Computed values

| crystal | space group | method | result |
|---|---|---|---|
| VNbGaO6 | P4_2nm | r2SCAN+U | V 3d electron count per atom (filled states) 2.9; occupied V 3d band center relative to the valence band maximum -3.04 eV; O 2p electron count per atom (filled states) 4.9; occupied O 2p band center relative to the valence band maximum -3.24 eV |
| AlCoCu2Sr2O7 | Ima2 | r2SCAN+U | O 2p electron count per atom (filled states) 5.2; occupied O 2p band center relative to the valence band maximum -2.77 eV |
| C12H12ErNaO12 | C222_1 | r2SCAN+rVV10 | O 2p electron count per atom (filled states) 4.8; occupied O 2p band center relative to the valence band maximum -3.48 eV |
| LuOCl | R-3m | r2SCAN+rVV10 | Cl 3p electron count per atom (filled states) 5.4; occupied Cl 3p band center relative to the valence band maximum -1.68 eV |
| Sc2Ga2Sn | P4/mbm | r2SCAN | Sn 5s electron count per atom (filled states) 1.2; band center ε_5s − EF of occupied Sn states -8.19 eV; Sn 5p electron count per atom (filled states) 2.8; band center ε_5p − EF of occupied Sn states -3.63 eV |
| Cs2KScBi2 | Ibam | r2SCAN+rVV10 | Cs 5p electron count per atom (filled states) 6.0; occupied Cs 5p band center relative to the valence band maximum -9.73 eV; K 3p electron count per atom (filled states) 6.0; occupied K 3p band center relative to the valence band maximum -14.81 eV; Sc 3d electron count per atom (filled states) 1.6; occupied Sc 3d band center relative to the valence band maximum -0.96 eV |
| La3Mg3Ir2In | P-62m | r2SCAN | In 5s electron count per atom (filled states) 1.4; band center ε_5s − EF of occupied In states -5.92 eV; In 5p electron count per atom (filled states) 3.3; band center ε_5p − EF of occupied In states -1.88 eV |
| Al2Cu2Ba | I4/mmm | r2SCAN | Ba 5p electron count per atom (filled states) 6.0; band center ε_5p − EF of occupied Ba states -13.42 eV; Cu 3d electron count per atom (filled states) 9.8; band center ε_3d − EF of occupied Cu states -3.27 eV; Al 3p electron count per atom (filled states) 2.6; band center ε_3p − EF of occupied Al states -2.78 eV |
| Rb2KPuF6 | P21/c | r2SCAN+U | Rb 4p electron count per atom (filled states) 6.0; occupied Rb 4p band center relative to the valence band maximum -11.24 eV; K 3p electron count per atom (filled states) 6.0; occupied K 3p band center relative to the valence band maximum -13.40 eV; Pu 6d electron count per atom (filled states) 1.0; occupied Pu 6d band center relative to the valence band maximum -5.51 eV |
| C12H15N3S2 | Cc | r2SCAN+rVV10 | S 3p electron count per atom (filled states) 3.8; occupied S 3p band center relative to the valence band maximum -3.83 eV |
| Mg4InSn4 | I4/m | r2SCAN | In 5s electron count per atom (filled states) 1.6; band center ε_5s − EF of occupied In states -5.33 eV; In 5p electron count per atom (filled states) 2.7; band center ε_5p − EF of occupied In states -3.00 eV; Sn 5s electron count per atom (filled states) 1.8; band center ε_5s − EF of occupied Sn states -6.82 eV |
| gadolinium calcium oxoborate | Cm | r2SCAN | O 2p electron count per atom (filled states) 5.1; occupied O 2p band center relative to the valence band maximum -2.30 eV |
| AuCu5Pd4 | P4/mmm | r2SCAN | Pd 4d electron count per atom (filled states) 9.5; band center ε_4d − EF of occupied Pd states -2.51 eV; Cu 3d electron count per atom (filled states) 9.8; band center ε_3d − EF of occupied Cu states -2.10 eV; Au 5d electron count per atom (filled states) 9.8; band center ε_5d − EF of occupied Au states -4.73 eV |
| SnCdSr2Cl8 | P2/m | r2SCAN+rVV10 | Cd 4d electron count per atom (filled states) 10; occupied Cd 4d band center relative to the valence band maximum -7.53 eV; Sn 5s electron count per atom (filled states) 2.0; occupied Sn 5s band center relative to the valence band maximum -4.37 eV; Sn 5p electron count per atom (filled states) 1.3; Cl 3p electron count per atom (filled states) 5.7 |
| CrGaCuO4 | P4_122 | r2SCAN+U | Cr 3d electron count per atom (filled states) 4.1; occupied Cr 3d band center relative to the valence band maximum -2.15 eV; O 2p electron count per atom (filled states) 5.0; occupied O 2p band center relative to the valence band maximum -3.56 eV |
| CsGdSiS4 | P212121 | r2SCAN+rVV10 | Cs 5p electron count per atom (filled states) 6.0; occupied Cs 5p band center relative to the valence band maximum -7.31 eV; Gd 5d electron count per atom (filled states) 1.7; Gd 4f electron count per atom (filled states) 7.1; occupied Gd 4f band center relative to the valence band maximum -4.05 eV; Si 3p electron count per atom (filled states) 2.2 |
| C8H10O8P2U | P2_1/c | r2SCAN+rVV10 | C 2p electron count per atom (filled states) 3.0; occupied C 2p band center relative to the valence band maximum -4.33 eV; P 3p electron count per atom (filled states) 1.3; occupied P 3p band center relative to the valence band maximum -5.96 eV; O 2p electron count per atom (filled states) 4.7; occupied O 2p band center relative to the valence band maximum -3.57 eV |
| CaLaAuIn | F-43m | r2SCAN | La 5d electron count per atom (filled states) 2.4; band center ε_5d − EF of occupied La states -2.05 eV; La 4f electron count per atom (filled states) 0.1; band center ε_4f − EF of occupied La states -1.47 eV; Au 5d electron count per atom (filled states) 9.7; band center ε_5d − EF of occupied Au states -4.34 eV |
| VMnRuGe | F-43m | r2SCAN | Ge 4s electron count per atom (filled states) 1.3; band center ε_4s − EF of occupied Ge states -10.47 eV; Ge 4p electron count per atom (filled states) 3.0; band center ε_4p − EF of occupied Ge states -4.84 eV |
| YV2Fe5Co5 | Imm2 | r2SCAN | Co 3d electron count per atom (filled states) 7.8; band center ε_3d − EF of occupied Co states -2.58 eV |
| rubidium tellurate | C2/m | r2SCAN | Rb 4p electron count per atom (filled states) 6.0; occupied Rb 4p band center relative to the valence band maximum -8.26 eV; Te 5s electron count per atom (filled states) 0.7; occupied Te 5s band center relative to the valence band maximum -7.53 eV; Te 5p electron count per atom (filled states) 1.4; occupied Te 5p band center relative to the valence band maximum -3.56 eV |
| CaY5Ru4 | P4/mmm | r2SCAN | Y 4d electron count per atom (filled states) 2.0; band center ε_4d − EF of occupied Y states -1.72 eV; Ru 4d electron count per atom (filled states) 7.5; band center ε_4d − EF of occupied Ru states -1.53 eV |
| Y3GaAl2 | P-3m1 | r2SCAN | Al 3p electron count per atom (filled states) 2.1; band center ε_3p − EF of occupied Al states -2.29 eV |
| Zr4N | Cmce | r2SCAN | Zr 4d electron count per atom (filled states) 2.9; band center ε_4d − EF of occupied Zr states -1.47 eV; N 2p electron count per atom (filled states) 4.1; band center ε_2p − EF of occupied N states -4.77 eV |